Simulation summary

compound & case & functional & remark & E$_{onset}$(with defect) − E$_{onset}$(without defect) for the same atom's O K-edge absorption [eV] & O K-edge NEXAFS centroid shift referenced to the same atom without the defect [eV] \\
\hline
amorphous In-Ga-Zn oxide (In:Ga:Zn = 2:3:1) & O atom (neighbours Ga at 1.86 Å (which has 4 O), Ga at 1.91 Å (4 O), In at 2.10 Å (5 O); 1.48 Å from the defect) at an O vacancy (charge +2; the missing O was bonded to 1 In and 2 Ga; nearest metals Ga at 1.9 Å, In at 2.0 Å, Ga at 2.2 Å, In at 2.9 Å and Ga at 3.6 Å) & r²SCAN with a full core hole & such values missed their lab check; a learned potential made the glass; includes a lasting rearrangement of the glass & 0.56 & 0.28 \\